Calculations on KLaMoO4 in I4mm with PBE yield a unit-cell edge length a of 3.992 Å, a cell length c of 12.60 Å, a density of 5.588 g/cm3 and a mean nearest-neighbour distance of 2.128 Å.